DFT results

Cs4Li3AgTi2Te8 (C2), -1% biaxial strain in the (001) plane / PBEsol / hole mass (harmonic mean over directions) 0.734 m_e / energy relative to the unstrained cell 0.700 meV/atom / mean in-plane stress, positive in tension -0.294 GPa
β-germanium(IV) nitride, +1.2% shear strain between [1-100] and [11-20] / r2SCAN (remark: doubtful: two programs disagree under PBEsol) / hole mass (harmonic mean over directions) 5.745 m_e
InLuS3 (Cmc21) / BLYP+D3(BJ) / hole mass (harmonic mean over directions) 0.572 m_e
CaLi2Mg2N6Si2Sr (C2) / r2SCAN / hole mass (harmonic mean over directions) 1.403 m_e
CrCu2S4 (I-42m) / r2SCAN+rVV10 / hole mass (harmonic mean over directions) 0.738 m_e
H6PdRb2 (Fm-3m), -1% biaxial strain in the (001) plane / vdW-DF-C09 (remark: doubtful) / hole mass (harmonic mean over directions) 3.863 m_e
Br6K2LiSc (P4/mcc) / LDA (remark: doubtful) / hole mass (harmonic mean over directions) 3.822 m_e
GaSSbZn (R3m) / r2SCAN (remark: doubtful: the gap is so narrow that the bands may be inverted) / hole mass (harmonic mean over directions) 0.143 m_e
C14H12N2O4 (P-1) / TASK (remark: doubtful) / hole mass (harmonic mean over directions) 6.732 m_e
S2Sb2Se, atomically thin sheet, +3% biaxial strain in its plane / PBEsol+D3(BJ) / hole mass (harmonic mean over directions) 0.742 m_e
aluminium tetraoxycarbide (Cmc21), +1% uniaxial strain along [001] / r2SCAN (remark: doubtful) / hole mass (harmonic mean over directions) 5.320 m_e
As4Ni3PtTi3 (Cm) / PBEsol / hole mass (harmonic mean over directions) 1.300 m_e